In2Ga2PSb3 (space group Cm)
functional: r²SCAN+D3(BJ)
hole mass (harmonic mean over directions): 0.070 m_e

Cs2LaBiTe4 (space group P2/m)
functional: DFT (PBEsol)
hole mass (harmonic mean over directions): 0.539 m_e
shear modulus (Hill average): 13.95 GPa
Young's modulus (Hill average): 35.67 GPa
Poisson's ratio (Hill average): 0.279
longitudinal speed of sound in a polycrystal: 2.820 km/s

RbCsIn2Se4 (space group P-6m2)
functional: LDA (VWN)
hole mass (harmonic mean over directions): 0.628 m_e

KAlPH (space group P63mc)
functional: optPBE-vdW
hole mass (harmonic mean over directions): 0.514 m_e